tetragonal F2HK, F monovacancy (V_F) | r2SCAN with HSE06 band edges | (+/-) level relative to the valence band maximum 6.77 eV | (+/-) level's depth below the conduction band minimum 2.62 eV
MgSn(BO3)2 in R-3, Sb on Sn's site | r2SCAN with HSE06 band edges | (+/-) level relative to the valence band maximum 4.05 eV | (+/-) level's depth below the conduction band minimum 1.79 eV
lithium niobium oxide (Li7NbO6) in No. 146, Li interstitial (Li_i) | DFT-HSE06 (remark: further charges may be stable; The perfect crystal gains by a distortion that a defect or a carrier set off in another calculation, so it is probably unstable at 0 K, and these numbers are for the undistorted form) | (+/0) level relative to the valence band maximum 4.41 eV | donor ionization energy (+/0) 0.96 eV
Li4O5Se in No. 15, Zn-on-Li substitution (Zn_Li), 8f site at (0.2, 0.34, 0.15) | r2SCAN with HSE06 band edges (remark: further charges may be stable) | (+/-) level relative to the valence band maximum 3.35 eV | (+/-) level's depth below the conduction band minimum 1.46 eV
monoclinic Ga2O3, pair made of a Ca-on-Ga substitution and a C-on-O substitution (Ca_Ga–C_O) | PBE0 (remark: the host may rearrange around C_O–Ca_Ga(+1)) | (+/0) level relative to the valence band maximum 3.34 eV
potassium neodymium sulfide (KNdS2) in No. 166, P-on-S substitution (P_S) | r2SCAN+rVV10 with HSE06 band edges (remark: further charges may be stable; 4f levels left out) | acceptor ionization energy (0/-) 1.49 eV | (0/-) level's depth below the conduction band minimum 1.64 eV
α-Al2O3, pair made of an interstitial H atom and a Hf-on-Al substitution (H_i–Hf_Al) | PBE0 | (2+/0) level relative to the valence band maximum 4.67 eV | acceptor ionization energy (0/-) 7.93 eV | (-/2-) level relative to the valence band maximum 8.32 eV
AsIn4P3 in No. 215, Se-on-P substitution (Se_P) | DD-RSH-CAM (remark: further charges may be stable) | (+/0) level relative to the valence band maximum 1.18 eV | donor ionization energy (+/0) 0.00 eV
orthorhombic inverse perovskite Ca3OSi in No. 62, N-on-O substitution (N_O) | DFT-HSE06 | acceptor ionization energy (0/-) 0.00 eV | (0/-) level's depth below the conduction band minimum 0.61 eV
magnesium oxide (MgO), interstitial C atom (C_i) | DD-RSH-CAM | (+/0) level relative to the valence band maximum 4.12 eV | donor ionization energy (+/0) 4.45 eV | acceptor ionization energy (0/-) 6.74 eV | (0/-) level's depth below the conduction band minimum 1.82 eV | (-/2-) level relative to the valence band maximum 7.15 eV | (-/2-) level's depth below the conduction band minimum 1.41 eV
strontium magnesium titanium nitride (SrMg3TiN4) in No. 88, Li-on-Sr substitution (Li_Sr) | DD-RSH-CAM (remark: further charges may be stable) | acceptor ionization energy (0/-) 0.74 eV | (0/-) level's depth below the conduction band minimum 3.33 eV
mercury cadmium telluride (HgCd3Te4) in No. 215, Li-on-Cd substitution (Li_Cd) | DFT-HSE06 | (+/0) level relative to the valence band maximum 0.03 eV | donor ionization energy (+/0) 1.09 eV | acceptor ionization energy (0/-) 0.04 eV | (0/-) level's depth below the conduction band minimum 1.08 eV
CuGaOS in No. 14, Ga antisite on the Cu site (Ga_Cu) | DFT-HSE06 (remark: further charges may be stable) | (2+/0) level relative to the valence band maximum 0.54 eV | (2+/0) level's depth below the conduction band minimum 0.79 eV
bytízite (Cu3SbSe3), Sb antisite on the Cu site (Sb_Cu), Wyck. 4c, x/a = 0.21, y/b = 0.25, z/c = 0.05 | DFT-HSE06 (remark: further charges may be stable) | (2+/0) level relative to the valence band maximum 0.50 eV | (2+/0) level's depth below the conduction band minimum 0.82 eV | acceptor ionization energy (0/-) 1.03 eV | (0/-) level's depth below the conduction band minimum 0.29 eV
hafnium zirconium oxide (HfZrO4) in No. 7, oxygen–hafnium divacancy (V_O–V_Hf), ordered alloy phase | DFT-HSE06 (remark: the host may rearrange around v_Hf–v_O(0)) | (0/2-) level relative to the valence band maximum 1.49 eV | (0/2-) level's depth below the conduction band minimum 4.09 eV
potassium sodium tin phosphide (K3Na2SnP3) in No. 64, P monovacancy (V_P), on the 16g position, fractional coordinates 0.16, 0.22, 0.6 | r2SCAN+rVV10 with HSE06 band edges (remark: further charges may be stable) | (2+/+) level relative to the valence band maximum 0.02 eV | (2+/+) level's depth below the conduction band minimum 1.81 eV | (+/0) level relative to the valence band maximum 1.44 eV | donor ionization energy (+/0) 0.38 eV
cubic AlP, S-on-P substitution (S_P) | r2SCAN with HSE06 band edges (remark: further charges may be stable) | (+/0) level relative to the valence band maximum 2.24 eV | donor ionization energy (+/0) 0.05 eV
AsFSrZn in No. 129, Zn monovacancy (V_Zn) | r2SCAN with HSE06 band edges | acceptor ionization energy (0/-) 0.04 eV | (0/-) level's depth below the conduction band minimum 1.46 eV | (-/2-) level relative to the valence band maximum 0.16 eV | (-/2-) level's depth below the conduction band minimum 1.34 eV
RbGaCr2O8 in C2/m, Si on Ga's site | r2SCAN with HSE06 band edges (remark: further charges may be stable) | (+/0) level relative to the valence band maximum 2.52 eV | donor ionization energy (+/0) 1.24 eV
perovskite CaS3Zr in No. 62, Li-on-Ca substitution (Li_Ca) | DFT-HSE06 | (+/-) level relative to the valence band maximum 0.60 eV | (+/-) level's depth below the conduction band minimum 1.43 eV
monoclinic O2Zr, pair made of an interstitial H atom and a Ca-on-Zr substitution (H_i–Ca_Zr) | DFT-r2SCAN (remark: the host may rearrange around Ca_Zr–H_i(+1)) | (+/-) level relative to the valence band maximum 0.33 eV
calcium gallium selenide (CaGa2Se4) in No. 70, Se antisite on the Ga site (Se_Ga), site multiplicity 32, Wyckoff letter h, frac. coords 0.08 0.3 0.25 | r2SCAN with HSE06 band edges | (3+/+) level relative to the valence band maximum 0.20 eV | (3+/+) level's depth below the conduction band minimum 2.84 eV | (-/3-) level relative to the valence band maximum 2.35 eV | (-/3-) level's depth below the conduction band minimum 0.68 eV
yttrium selenide (Y2Se3) in No. 70, Se monovacancy (V_Se), 16e site (0.37, 0.12, 0.12) | r2SCAN+rVV10 with HSE06 band edges (remark: further charges may be stable) | (2+/+) level relative to the valence band maximum 1.37 eV | (2+/+) level's depth below the conduction band minimum 0.71 eV
GaAl2N3 in Cm, Si on Al's site, site 2a at 0.67 0 0.33 | DFT-HSE06 | (+/0) level relative to the valence band maximum 4.63 eV | donor ionization energy (+/0) 0.05 eV